Computed values

crystal & case & theory & remark & isotropic S-33 hyperfine coupling constant of the atom with the largest spin density, charge state +3 [MHz] \\
\hline
defect complex of an oxygen vacancy and an added sulfur atom near the a-HfO2/a-InGaZnO4 heterointerface & 0.0 Å into the amorphous HfO2 from interface 1 & HSE & one site in one model; this method missed its lab check & 22.5 \\